Computed values

With HSE06@PBE, we obtain for AgO₄I(110) surface in I-42m (11.1 Å film) an ionization energy of 8.11 eV.
Calculations on wurtzite SiGe(11-20) surface (7.9 Å film, hydrogen-capped) with DFT (r2SCAN) yield an ionization energy of 4.90 eV.
Calculations on the (111) surface of cubic Ag2O in Pn-3m (5.4 Å film) with PBE+D4 yield an ionization energy of 5.38 eV.
Calculations on Ge₃STe₂(010) surface in Cm (8.1 Å film) with DFT (PBEsol) yield an ionization energy of 4.81 eV.
With B3LYP, we obtain for the (110) surface of MgZn4O5 in I4/mmm (8.5 Å film) an ionization energy of 5.92 eV.
With DFT (PBE), we obtain for the (001) surface of rock-salt YN in Fm-3m (7.4 Å film) an ionization energy of 3.17 eV.
With r²SCAN+rVV10, we obtain for InBP₂(11-20) surface in R3m (5.4 Å film) an ionization energy of 4.33 eV.
With r²SCAN+rVV10, we obtain for a sheet of Bi2Sb2STeSe4 in Pm (2 layers) (remark: doubtful) an ionization energy of 5.82 eV.